amorphous ternary oxide containing indium and zinc in a mole ratio of 1 to 1, O atom (bonded to 4 In; 2.90 Å from the defect) at interstitial H (charge -1; as H on metal; nearest metals Zn at 1.7 Å, In at 1.9 Å, Zn at 2.5 Å, Zn at 3.2 Å and In at 3.3 Å) / HSE06 on r2SCAN geometries (remark: such values missed their lab check; a learned potential made the glass; usually not the lowest form at this charge) / electric quadrupole coupling constant C_Q of the O-17 nucleus: 2.26 MHz
the reaction Mo(N(CH3)2)4* → Mo(N(CH3)2)3* + N(CH3)2* on Mo(110) precovered with 4.6 H per nm², 1.75 nm² cell / r2SCAN+rVV10//rev-vdW-DF2 (remark: the same calculation in rev-vdW-DF2 missed its lab check on clean surfaces' barriers; the top lies below the separated reactants or products) / transition-state energy relative to the adsorbed reactant: -0.01 eV / saddle-point energy with respect to the gaseous reactant: -4.22 eV / ΔE_a,app (covered − clean), with gas-phase reference states: 0.13 eV
cubic boron phosphide (BP) [F-43m], 90° Shockley partial dislocation, Burgers vector 1/6⟨112⟩, line along ⟨110⟩, glide plane (111), core structure: glide set, with the single-period reconstruction, dipole array with cores 16 Å apart / r²SCAN (remark: not checked against measurements; the cell has little or no gap, so it may not be converged) / d_min(B-P) at the P core: 1.91 angstrom / max. B-P bond length, P core: 2.11 angstrom / P–P bond distance in the P core: 2.55 angstrom
methylated amorphous SiO2 (a model of SiOCH), with 2.8 Si-CH3 and 1.4 OH per nm², reaction AsH3 → AsH2* + H* (with the H going to the surface's O, opening one of the surface's Si-O bonds), 1.45 nm² cell / rev-vdW-DF2//r2SCAN+rVV10 (remark: not checked against measurements; one patch of a glass that a learned potential made; the slab may have a lower form) / reaction energy with the products still adsorbed, referenced to the separated reactants: 1.45 eV
amorphous ternary oxide containing gallium and zinc in a mole ratio of 1 to 5, O atom (bonded to 1 Ga and 3 Zn; 2.83 Å from the defect) at interstitial H (charge -1; as H on metal; nearest metals Zn at 1.7 Å, Zn at 1.8 Å, Zn at 2.6 Å, Zn at 3.3 Å and Zn at 3.3 Å) / LAK on r2SCAN geometries (remark: such values missed their lab check; a learned potential made the glass; usually not the lowest form at this charge) / electric quadrupole coupling constant C_Q of the O-17 nucleus: 2.79 MHz
gas-phase ion-pair formation e⁻ + Ru(allyl)2(CO) → Ru(allyl)(CO)⁺ + allyl⁻ + e⁻ / ωB97M-V//ωB97X-D3(BJ) (remark: not checked against measurements) / thermochemical threshold at 0 K: 9.26 eV
gas-phase dissociative ionization e⁻ + InCl3(PMe3) → InCl3⁺ + PMe3 + 2 e⁻ / ωB97M-V//ωB97X-D3(BJ) (remark: not checked against measurements) / thermochemical threshold at 0 K: 12.49 eV
[Ca(H2O)8]²⁺ + NH2OH ⇌ [Ca(NH2OH)(H2O)7]²⁺ + H2O in water, ligand, in any protonation state: hydroxylamine / r2SCAN-D4/SMD//B3LYP-D4 with 12 explicit outer waters (remark: the same calculation in ωB97M-V/SMD missed its lab check; the method's mean absolute error on like measurements is 1.9 log units) / base-10 logarithm of the binding constant K at 25 °C: 2.8
one oxygen atom incorporated on the titanium sublattice of Ti5Si3 at 1.1 Å below the Si/Ti-terminated (0001) face, O relaxes off the site / BEEF-vdW on rescaled rev-vdW-DF2 geometries (remark: the same calculation in rev-vdW-DF2 missed its lab check on pure metals; a whole plane shifted sideways, so it may depend on the slab's size; metastable, as the impurity lies over 1 eV lower away from the site) / substitution energy of O for Ti (O referenced to gas-phase H2O minus H2, Ti to solid Ti): 1.55 eV / segregation energy E_seg with respect to the same type of site at a depth of 3.8 Å (negative if this site is favoured): -1.25 eV
hydrogen interstitial (H_i) in a-In-Ga-Zn-O with In:Ga:Zn = 10:1:1, 28 sampled sites that can trap electrons, Fermi level at the conduction band minimum / HISS (remark: a learned potential made the glass) / fraction of sites for which q = +1 is the stable charge state: 100 %
tetragonal molybdenum disilicide (MoSi2) [I4/mmm], glide on (110) with slip vector 1/2[1-11], between atomic planes 2.26 Å apart / RPBE on r2SCAN geometries (remark: not checked against measurements) / γ_us (normal relaxation only): 2209 mJ/m²
cubic rhodium (Rh) [Fm-3m], freestanding 0.67-nm-thick (110)-oriented thin film, 5 atomic layers, 300 K, current along [1-10] / PBEsol on rescaled r2SCAN geometries (remark: not checked against measurements; functionals differ widely on its moments) / conductance per unit width in the ballistic limit (Fermi energy shifted by -0.2 eV): 13.6 G₀/nm / conductance per unit width in the ballistic limit (Fermi energy shifted by -0.1 eV): 15.8 G₀/nm / conductance per unit width in the ballistic limit (Fermi energy shifted by +0.1 eV): 14.4 G₀/nm / conductance per unit width in the ballistic limit (Fermi energy shifted by +0.2 eV): 15.4 G₀/nm
shorted capacitor of monoclinic (P21/c) ZrO2 (001) between Si-ended CoSi2(001) electrodes, 8 cation planes thick, clamped to the polar phase's lattice, twofold axis a along the polar phase's long axis, fluorite-type CoSi2 strained to fit the film, abrupt single-domain model / PBEsol with a finer k-mesh on r2SCAN+rVV10 geometries (remark: the same calculation in HSE06 missed its lab check) / Schottky barrier for electrons, averaged over the two electrodes: 0.47 eV / mean Schottky barrier for holes at the two interfaces: 3.22 eV
tetragonal copper dialuminide (CuAl2) [I4/mcm], point defect C_i, most stable site, C next to 4 Al / r²SCAN (remark: rough, from a coarse k-mesh) / defect relaxation volume: 7.6 Å3
gaseous InClBr, name: bromochloroindium / ωB97M-V//ωB97X-D3(BJ) / contribution of indium 5s atomic orbitals to the molecular orbital holding the excess electron in the relaxed anion: 42 % / contribution of bromine 4p atomic orbitals to the molecular orbital holding the excess electron in the relaxed anion: 25 % / contribution of chlorine 3p atomic orbitals to the molecular orbital holding the excess electron in the relaxed anion: 16 % / contribution of indium 5p atomic orbitals to the molecular orbital holding the excess electron in the relaxed anion: 13 % / root-mean-square (RMS) radius of the orbital occupied by the extra electron in the geometry-optimized anion: 2.3 angstrom
amorphous Al2O3 with 7.2 OH per nm², imidazole adsorbed, 1.11 nm² cell, gas at 10 Pa / transition-state theory on r2SCAN+rVV10 (remark: not checked against measurements; one patch of a glass that a learned potential made; the slab has a lower form) / log10 θ_eq of the intact molecule at 250 °C, neglecting reactions: -0.1
m-hafnium oxide, point defect V_Hf, net spin 1 μB at charge -1 and 0 μB at charge -2, in a metastable form at charge -1 / r²SCAN (remark: one charge is never the lowest (negative U); the host also self-traps holes; such energies were too low in their lab check) / vertical excitation energy from the VBM to the defect level, initial charge state -1: 2.68 eV
activated complex through which NbI5 and Si2H6 exchange ligands in the gas phase to form NbHI4 and SiH3SiH2I, singlet path / ωB97X-D3(BJ) / absolute value of the imaginary frequency: 142 cm-1 / d(Nb–Si) of the additional bond between the reactants: 3.33 angstrom / Nb-Si Mayer bond order (extra bond between the reactants): 0.22 / sum of Hirshfeld charges on the atoms of the first reactant: 0.08 e
O vacancy in amorphous In–Ga–Zn–O with a cation ratio In:Ga:Zn of 2:3:1 / r²SCAN (remark: a learned potential made the glass; not checked against measurements; the RPA puts such levels lower in energy; some of its traps are shallow in r2SCAN, and may ionise in a larger cell) / site-to-site variation (standard deviation) of the +2/0 defect level: 0.40 eV / standard deviation of the (+2/0) charge transition level over sites, after any downhill hop in each charge state: 0.32 eV / σ of ε(+2/0) over sites, both charges on the same site: 0.35 eV
amorphous Si3N4 with 4.3 NH2 and 4.3 NH per nm², carrying the product of N-H* + Ru(C6H6)(chd) → N-Ru(C6H6)(chd·H)*, reaction Ru(C6H6)(chd·H)* + H2 → Ru(chd·H)(H2)* + C6H6 (with the co-reactant's H-H bond parted), 1.16 nm² cell / r2SCAN+rVV10 (remark: its edge-sharing tetrahedra may be unusually reactive; one patch of a glass that a learned potential made; the precursor's own reaction is doubtful; the slab has a lower form) / newly formed Ru-H bond length in the product: 1.53 angstrom
zinc-blende aluminum arsenide, point defect Mg_Al, charge -1, no free-carrier scattering, 1e20 defects/cm³ / r2SCAN + T-matrix and Boltzmann transport (remark: this method missed its lab check on dopants that give free carriers) / mean phonon-defect scattering rate τ⁻¹ at 0.5 THz from the mass perturbation V_M alone: 2e-05 ns⁻¹ / mean phonon-defect scattering rate τ⁻¹ at 1 THz from the mass perturbation V_M alone: 0.00035 ns⁻¹ / mean phonon-defect scattering rate τ⁻¹ at 1.5 THz from the mass perturbation V_M alone: 0.0021 ns⁻¹ / mean phonon-defect scattering rate τ⁻¹ at 2 THz from the mass perturbation V_M alone: 0.0095 ns⁻¹ / mean phonon-defect scattering rate τ⁻¹ at 3 THz from the mass perturbation V_M alone: 0.10 ns⁻¹ / mean phonon-defect scattering rate τ⁻¹ at 4 THz from the mass perturbation V_M alone: 0.10 ns⁻¹
w-aluminum nitride, point defect Re_Al, in its lowest form at each charge / DD-r2SCAN (remark: not checked against measurements) / lowest principal value of the force dipole tensor at defect charge q = 0 (positive when it dilates the crystal): 0.7 eV / intermediate eigenvalue of the elastic dipole tensor in charge state 0 (positive for lattice expansion): 9.1 eV / P_1 in the 0 charge state (elastic dipole principal values ordered P_1 ≥ P_2 ≥ P_3, positive for dilatation of the crystal): 9.1 eV
gas-phase dissociative ionization e⁻ + HfCp(OMe)3 → HfCp(OMe)2 + OCH3⁺ (rearranged) + 2 e⁻ / B2GP-PLYP-D3(BJ)//ωB97X-D3(BJ) (remark: not checked against measurements) / thermochemical threshold at 0 K: 12.11 eV
interstitial O at the asymmetric 22° grain boundary (10 -9 -1 7)/(5 -11 6 7) in hcp Ru, site ranked 129 of 136 from the most stable by a learned potential, 0.84 solute atoms per nm² / RPBE (remark: not checked against measurements; the solute changed the boundary's structure) / impurity segregation energy from the most stable site in the ruthenium bulk (negative if the impurity is bound): -0.33 eV